We ran r²SCAN+rVV10 on a single Cu atom adsorbed at a close-packed step of Ni(100) (remark: this method missed its lab check on metal adatoms) and found that its step-foot adsorption energy, E_ads = E(slab+atom) − E(slab) − E(atom) is -4.065 eV.

We ran r²SCAN+rVV10 on one C atom on free-standing pristine monolayer 1H-WSe2 (at its deepest site) (remark: a lower state that displaces an atom of the sheet isn't counted) and found that its guest–midplane distance is 0.00 angstrom, its q_Bader(C) is -0.82 e, its d_min(guest C–sheet W) is 2.07 angstrom and its maximum displacement of the membrane atoms is 0.17 angstrom.

When the product complex of the vapor-phase ligand redistribution MoO2(C2H5)Br + Zn(C2H5)2 → MoO2(C2H5)2 + Zn(C2H5)Br (spin multiplicity 1) is calculated with PW6B95-D3(BJ)//ωB97X-D3(BJ) (ωB97X-V for some structures) (remark: not checked against measurements), the ΔH_298 with respect to the isolated reactants is -115.0 kJ mol⁻¹.

We ran LAK ΔSCF on r²SCAN geometries on a Zn atom (with a share of the trapped electrons; neighbours O at 1.79, 1.83 and 2.50 Å; nearest metal Zn at 2.81 Å; 2.21 Å from the defect) at an O vacancy (charge 0; the missing O was bonded to 1 Ga and 2 Zn; nearest metals Ga at 1.5 Å, Zn at 1.5 Å, Zn at 2.2 Å, Zn at 3.2 Å and Zn at 3.6 Å) in amorphous oxide of Ga and Zn in the atomic ratio 1:5 (remark: not checked against measurements; a learned potential made the glass) and found that its Zn 2p binding energy relative to the average for zinc in the defect-free film is 0.66 eV.

When an ordered monolayer of the thiol C6H5F9S (R-SH → RS* + H*, R = 1H,1H,2H,2H-perfluorohexyl, H* on a surface anion) on bare (101)-oriented anatase TiO2 substrate (surface density 2.58 molecules per nm², 1 in each cell) is calculated with rev-vdW-DF2 (remark: protons moved, so the layer isn't quite the equation's product), the N_gauche in the tails is 0 per cell, the average number of bonds to the surface is 1 per molecule and the length of the bond between the molecule's sulfur atom and the surface titanium atom is 2.70 angstrom.

We ran rev-vdW-DF2 on migration of the O atom from a deeper site toward the Si-terminated (011) surface of IrSi (axes b < a < c, outward move of the weakest-bound O from an adlayer of 5.1 atoms/nm² (4 per cell), from its most stable site no more than 2.15 Å below the surface to the most stable surface site, other O atoms left on the surface) (remark: not checked against measurements; the layer reconstructs the surface, and other reconstructions may be lower; a whole plane shifted sideways, so it may depend on the slab's size; metastable, as a structure with another adatom moved lies lower; the saddle leads to a state with another adatom moved; not the effective barrier, as the route passes a lower minimum that would trap the atom) and found that its transition-state energy relative to the initial state, excluding zero-point energy is 0.28 eV.

When a free-standing (111) slab of monoclinic (P21/c) Hf0.5Zr0.5O2 with 6 cation layers (Hf and Zr in alternate planes, bare, doped with 1 Si for Hf per 49 Å² cell, dopants in the outermost cation layer) is calculated with one-shot HSE06 on r²SCAN+rVV10 orbitals and geometries (remark: the same calculation in r2SCAN+rVV10 missed its lab check; includes a lasting rearrangement of the host), the segregation energy E_seg with respect to the middle of the film (negative values favor segregation) is -1.832 eV per Si.

We ran r2SCAN meta-GGA on a Hf substitutional on La neighboring a Ge substitutional on La in hexagonal lanthanum sesquioxide (energetically preferred configuration in each charge state) (remark: not checked against measurements) and found that its relaxation volume ΔV_rel of the +2 charge state, Fermi energy at the valence band edge is -5.9 Å3, its relaxation volume at charge +2, Fermi level at the bottom of the conduction band is -5.3 Å3, its strain derivative of the defect formation energy, dE_f/dε, for biaxial tension in the (001) plane, q = +2, E_F at the VBM is 426 meV/%, its strain sensitivity of the defect formation energy under [100] uniaxial tensile stress, signed minimum over orientations (q = +2, Fermi level at VBM) is 80 meV/% and its max. dE_f/dε over orientations (uniaxial stress ∥ [100], tensile ε > 0, q = +2, E_F = E_VBM) is 82 meV/%.

When the reactant complex of the gas-phase protolysis Ni(tmeda)Cl2 + HN(CH3)2 → Ni(N(CH3)2)(tmeda)Cl + HCl (triplet; tmeda: tetramethylethylenediamine) is calculated with ωB97X-D3(BJ) (ωB97X-V for some structures), the molar entropy at 298 K and 1 bar referenced to the isolated reactants is -181.0 J/(mol K).

When the exchange reaction WH(O)2Cl(g) + SiH4(g) → WH2(O)2(g) + SiH3Cl(g) is calculated with PBE0-D3(BJ)//ωB97X-D3(BJ) (remark: not checked against measurements), the enthalpy change of the reaction at 298 K is 67.6 kJ mol⁻¹.

We ran r²SCAN+rVV10 on the reaction O-H* + O-AlMeCl* → (O)2AlCl* + CH4 (later ligand exchange; following O-H* + AlMe2Cl → O-AlMeCl* + CH4; the grafted Al is bonded to one O and two OH of the surface) on amorphous Ta2O5 with 4.7 OH/nm² (surface supercell of 1.27 nm²) (remark: one patch of a glass that a learned potential made) and found that its ΔZPE‡ is -0.09 eV and its zero-point vibrational energy (ZPVE) correction to the reaction energy for forming the separated products is -0.03 eV.

We ran rev-vdW-DF2 on an ordered monolayer of the silanetriol C18H40O3Si (O-H* + R-Si(OH)3 → O-Si(OH)2R* + H2O, R = octadecyl) on hydroxylated rutile SnO2(110), with 4.7 terminal OH and 4.7 bridging OH per nm² (3.11 molecules per nm², 2 per cell) (remark: not checked against measurements; sensitive to the slab's thickness; the silanes aren't cross-linked) and found that its energy of reaction per attached molecule starting from the unfunctionalised substrate and the gas (negative if downhill) is -1.83 eV and its area-normalised energy of reaction between the uncoated substrate and the vapour (negative when exothermic) is -5.7 eV/nm².

We ran HSE06 on r²SCAN+rVV10 geometries on the monoclinic P21/c structure of HfO2 doped with lanthanum on 12.5% of the cation sites, compensated by vacancies on 3.12% of the O sites, the dopants being clustered on neighbouring sites (relaxed lattice, Hf28La4O62 simulation cell) (remark: not checked against measurements) and found that its theoretical E_g (counting any defect levels) is 5.40 eV.

When an individual zinc atom on otherwise adsorbate-free germanium (100) with rows of buckled dimers forming a p(2×2) structure is calculated with rev-vdW-DF2 (remark: the same calculation in r2SCAN+rVV10 missed its lab check on barriers), the E_a for hopping along the fast-diffusion direction is 0.405 eV and the hopping diffusion barrier E_hop along the next-easiest direction after the easiest is 0.516 eV.

We ran HSE06 hybrid DFT on a Mg substitutional on Al neighboring a Mg substitutional on Al in theta-aluminum(III) oxide (charge +1, spin 3/2, on the Al site with 4 O at a mean 1.77 Å and the Al site with 6 O at a mean 1.93 Å, about C1 symmetry, nucleus: Mg with 6 O at 1.96 to 2.12 Å, part of the defect, 2.06 Å from the atom with the most spin) (remark: the isotropic part lacks core polarization) and found that its ²⁵Mg isotropic hyperfine coupling constant is 0.74 MHz and its anisotropic ²⁵Mg hyperfine coupling constant b (A∥ = a + 2b) is -0.11 MHz.

We ran r²SCAN ΔSCF on r²SCAN+rVV10 geometries on a C atom (in C6H17HfN2O; bonded to 2 H, N and C; C-N 1.46 Å, C-C 1.53 Å) of the adsorbed product of the step O-Hf(NEtMe)3* + H2O → O-Hf(NEtMe)2(OH)* + HNEtMe (earlier: Hf(NEtMe)4 binds at O-H and loses NEtMe as HNEtMe) on amorphous InGaZnO4 with 6.9 OH per nm² (coverage 0.86 per nm²) (remark: not checked against measurements; one small patch, and a learned potential made the glass; the surface is metastable, as it has a lower form; the product may have lower forms) and found that its ΔBE(C 1s) vs. gas-phase TEMAHf (reference C bonded to 2 H, N and C) is -1.09 eV, its initial-state contribution to the C 1s core-level shift relative to C bonded to 2 H, N and C in gaseous Hf(NEtMe)4 is -0.27 eV and its C 1s final-state shift ΔE_fs, referenced to C bonded to 2 H, N and C in the free Hf(NEtMe)4 molecule is -0.82 eV.

When the reaction Ru(cyclo[CH2CHCHCHCHCH])(CO)3* → Ru(CO)3* + cyclo[CH2CHCHCHCHCH]* on Al/Ru-terminated RuAl(110) is calculated with r²SCAN+rVV10//rev-vdW-DF2 (remark: this method puts whole depositions too far uphill; a ligand is bound by another atom than usual; the slab's lower magnetic state isn't used), the Δ_rE for separately adsorbed species is -0.66 eV.

When a Sr substitutional on Si in zirconium(IV) silicate (space group I4_1/amd, no. 141) is calculated with r2SCAN meta-GGA (remark: this charge state isn't settled), the strontium Bader net charge at a total defect charge of +4 is 1.64 e, the strontium Bader net charge at a total defect charge of +3 is 1.63 e, the strontium Bader net charge at a total defect charge of +2 is 1.60 e and the strontium Bader net charge at a total defect charge of +1 is 1.60 e.

When a C substitutional on N neighboring a C substitutional on N in boron nitride (space group F-43m, no. 216) (charge +1, spin 1/2, about C2v symmetry, nucleus: B with 4 N at 1.54 to 1.56 Å, 3.83 Å from the atom with the most spin, mean of 2 alike) is calculated with HSE06 hybrid DFT (remark: in a test radical the isotropic part was over 25% off the all-electron value), the principal ¹¹B hyperfine coupling constant of smallest magnitude is -0.10 MHz, the intermediate-magnitude principal value of the ¹¹B hyperfine tensor is -0.29 MHz, the largest-magnitude principal value of A(¹¹B) is 6.05 MHz and the core-polarization contribution to the ¹¹B isotropic hyperfine coupling constant is -1.65 MHz.

We ran harmonic transition-state theory on r²SCAN+rVV10//rev-vdW-DF2 on the surface reaction Si3H8* → SiH3SiH2SiH2* + H* over NiSi(111) (Ni/Si termination) at an iPr-amd coverage of 1.3 per nm² (1.54 nm² cell, iPr-amd: N,N'-diisopropylacetamidinate) (remark: the same calculation in rev-vdW-DF2 missed its lab check on clean surfaces' barriers; an adsorbed state may be short-lived; only a state on top of the layer, and a chemisorbed one may have been missed; it may split as it lands; getting through the layer probably has a higher barrier) and found that its log₁₀ of the forward rate constant k_f (s⁻¹) at 200 °C is 13.0, its log₁₀ of the forward rate constant k_f (s⁻¹) at 300 °C is 13.1 and its log₁₀ of the forward rate constant k_f (s⁻¹) at 400 °C is 13.1.

When atomic I adsorbed on Ni-terminated δ-Ni2Si(100) (axes b < a < c) precovered with 5.7 I per nm² (A = 1.05 nm²) is calculated with rev-vdW-DF2 (remark: this method missed its lab check on clean surfaces), the adsorption energy (negative values indicate binding) is -2.29 eV and the change in adsorbate binding energy from the clean surface (positive = weakened, negative = strengthened) is 0.82 eV.

When N2O* → NO* + N* on EtCp-precovered Rh(111) (1.9 EtCp/nm²) (A = 1.57 nm²) is calculated with optB88-vdW//rev-vdW-DF2 (remark: the same calculation in rev-vdW-DF2 missed its lab check on clean surfaces' barriers; the clean surface's cell may differ in width), the difference in gas-referenced transition-state energy between the covered and clean surfaces (covered − clean) is -0.03 eV.

When antipolar orthorhombic (Pbca) ZrO2 with Ba on 6.25% of the cation sites and compensating vacancies on 3.12% of the O sites (clamped to the polar phase's (111) plane at +2% biaxial strain, in its own lowest orientation, one quasi-random Zr30Ba2O62 cell) is calculated with r²SCAN+rVV10 (remark: not checked against measurements; the polar phase is strongly distorted), the ΔE relative to the polar Pca2_1 film is -5.9 meV per formula unit.

When randomly placed Ru atoms on W sites in WC (space group P-6m2) (11.8 per 100 lattice sites, or 24% of the W sites) is calculated with r²SCAN on PBEsol geometries, the g(E_F), electronic density of states per atom at the Fermi level is 0.26 states/(eV atom).

We ran DD-PBE0 on HSE06 geometries on a Ti substitutional on Ga in zinc-blende gallium monophosphide (space group F-43m, no. 216) (charge -1, spin 1, about Td symmetry, nucleus: Ti with 4 P at 2.45 Å, part of the defect and with the most spin) (remark: transition-metal guests' couplings missed their lab check; the orbital term is left out, and may be large) and found that its dipolar hyperfine constant T for ⁴⁷Ti (A∥ = a_iso + 2T) is 0.00 MHz.

When a Cl atom (bonded to Mo, and to Zr of the surface; Cl-Mo 2.59 Å, Cl-surface Zr 2.68 Å) of intact adsorbed MoOCl4 on bare monoclinic-phase ZrO2 (-111) substrate (at a coverage of 0.75/nm²) is calculated with r²SCAN on r²SCAN+rVV10 geometries (remark: partly dissociated, with a bond stretched by over 18%), the atoms-in-molecules (AIM) charge on Cl in the ground state is -0.64 e, the Cl Bader charge (core-hole state, incl. hole charge) is 0.02 e and the Bader electrons gained by the adsorbate upon core-hole creation (overestimates the charge transfer) is 0.19.

When a Zn atom (with a share of the trapped electrons; neighbours O at 1.96, 2.02 and 2.10 Å; nearest metal Zn at 2.48 Å; 1.66 Å from the defect) at an O vacancy with one H 2.6 Å away (charge -1; as H on metal; the missing O was bonded to 1 Ga and 3 Zn; the metals nearest to the vacant site are Ga at 1.5 Å, Zn at 1.7 Å, Zn at 1.8 Å, Zn at 3.0 Å and Ga at 3.3 Å) in amorphous In-Ga-Zn-O (In:Ga:Zn = 1:3:2) is calculated with HSE06 on r²SCAN geometries (remark: such values missed their lab check; a learned potential made the glass; metals trap two of the electrons, and in HSE06 such forms are almost never as stable as charge +1; the sign means little, as η is near 1), the ⁶⁷Zn quadrupole coupling constant (C_Q) is 16.0 MHz and the η_Q is 0.91.

When the reaction O-Co(C5H5)* + H2S → O-Co(SH)* + CpH (co-reactant's ligand exchange; following O-H* + CoCp2 → O-Co(C5H5)* + CpH; the grafted Co is bonded to one O and one OH of the surface) on SiO2(101) surface (α-cristobalite) bearing 4.9 OH/nm² as single silanols (surface supercell of 1.63 nm²) is calculated with RPBE//r²SCAN+rVV10 (remark: r2SCAN+rVV10 missed its lab check on barriers; a higher saddle may lie on the way; a spin crossing wasn't calculated; the reference surface isn't in its lowest form), the E_a (relative to the adsorbed state) is 0.58 eV, the E_b,rev referenced to the adsorbed products is 0.41 eV and the energetic span of the reaction path, desorption included (largest rise from any state to a later one) is 0.73 eV.

We ran HSE06 (partly with r²SCAN force constants) + T-matrix and Boltzmann transport on a N interstitial in bixbyite diindium trioxide (1E20 defects/cc, defect charge +3, free-carrier scattering off) (remark: the same calculation in r2SCAN missed its lab check on dopants that give free carriers; the defect's scattering is probably a little low; rough, as an atom is too loosely held to be harmonic) and found that its average rate of phonon scattering by defects at 0.5 THz is 0.15 ns⁻¹, its average rate of phonon scattering by defects at 1 THz is 2.3 ns⁻¹, its average rate of phonon scattering by defects at 1.5 THz is 12 ns⁻¹, its average rate of phonon scattering by defects at 2 THz is 45 ns⁻¹, its average rate of phonon scattering by defects at 3 THz is 130 ns⁻¹ and its average rate of phonon scattering by defects at 4 THz is 120 ns⁻¹.

When Si3H8* → SiH3SiHSiH3* + H* on Si-terminated tetragonal WSi2(112) with 14.5 preadsorbed Si atoms/nm² (A = 1.24 nm²) is calculated with harmonic transition-state theory on r²SCAN+rVV10//rev-vdW-DF2 (remark: the same calculation in rev-vdW-DF2 missed its lab check on clean surfaces' barriers; the surface itself rearranges; the layer rearranges into a lower form than its reference; the search may have missed a lower arrangement of the layer), the log10 of the reactive sticking coefficient at 300 °C is -0.8.

We ran r²SCAN molecular dynamics on one impact of a neutral 15 eV Ar atom on free sheet of graphene (incident along the normal, aimed at a point 0.1 Å from the middle of the widest gap between the top atoms, on a line that passes 1.32 Å from C at the top and 1.36 Å from C at the top, slab at 0 K, at the moment of the greatest force on the projectile) (remark: one trajectory, not a mean) and found that its F_net on the projectile is 20.2 eV/Å, its distance between the projectile and the nearest C atom is 2.07 angstrom, its signed depth of the projectile from the uppermost host atom (positive downward) is -1.31 angstrom and its projectile's kinetic energy is 2.18 eV.

When an ordered monolayer of the amine C8H19N (R-NH2 → RNH2*, R = octyl) on bare Ti(0001) surface (surface density 3.85 molecules per nm², 2 in each cell) is calculated with optB88-vdW on rev-vdW-DF2 geometries (remark: not checked against measurements; r2SCAN+rVV10's magnetism here may be an artefact; without spin, though the layer may be magnetic), the energy of reaction per attached molecule starting from the unfunctionalised substrate and the gas (negative if downhill) is -2.01 eV.